hybrid DFT (HSE06) predicts that the (100) Ta4CoSi surface (#97) (film thickness 6.1 Å) (remark: doubtful: it includes the strain energy of another functional's geometry) has a surface energy of 3.34 J/m2.